## YBiO4 [C2/c, #15]
GGA-PBEsol results
remark: doubtful
static permittivity: 20.5